{"formula": "orthorhombic In4PtAgCa2", "sg": "Amm2", "xc": "r²SCAN+SOC", "remark": "doubtful: it includes the strain energy of another functional's geometry", "formation energy referenced to the Cmcm phases of CaPtIn2 and CaAgIn2 [meV/atom]": 12.70}